DFT results

Calculations on a neutral In-site vacancy in normal spinel magnesium indate (28 atoms/cell) with PBE+D3(BJ) (remark: doubtful) yield a total magnetization of the cell of 3 Bohr magnetons.
With PBEsol, we obtain for an isolated sheet of W2MoS6 a CBM depth below vacuum of 3.97 eV.
With PBE, we obtain for a neutral Al-site vacancy in Ti2GaAl [#65] (32 atoms/cell) an average DOS within approximately ±0.4 eV of the Fermi level of 0.878 states/eV per atom.
With PBE, we obtain for P on the Ge site (site 2 of 4) in SnSi3Ge4 [#156] (1/16 substitution) an average DOS within approximately ±0.4 eV of the Fermi level of 0.132 states/eV per atom.
With PBEsol, we obtain for SrPb2F6 [#164] an elastic stiffness constant C44 of 28.68 GPa, a Γ-point frequency of the computational cell's topmost phonon branch of 316.7 1/cm, a Hill-averaged Poisson ratio of 0.340, a polycrystalline longitudinal sound velocity of 4.035 km/s, a transverse acoustic velocity v_T in polycrystalline form of 1.987 km/s and a Debye temperature from elastic constants of 259.8 K.
Calculations on the (110) surface of zinc-blende SiGe (slab thickness 4.0 Å, H-passivated) with HSE06@PBE yield a computed E_gap of 2.84 eV. Measurements on Si0.5Ge0.5 (alloy, amorphous) find an optical gap of 1.43 eV (film, hydrogenated a-Si,Ge:H, about 50 at.% Ge, magnetron sputtered, Tauc plot).
With r²SCAN, we obtain for Ni2MnGa [#139] a magnetic moment per atom of 1.10 μ_B/atom. Experiment gives Ni2MnGa (L21, Fm-3m) a saturation moment per atom of 1.04 μB (spontaneous magnetisation at 4.2 or 5 K).
With PBEsol, we obtain for the (10-10) surface of Sc2In [#194] (12.9 Å thick film) a nearest-neighbor distance averaged over all atoms of 2.925 Å, a vertical distance between the film's topmost and bottommost nuclei of 11.50 Å and a closest atom–atom distance of 2.814 Å.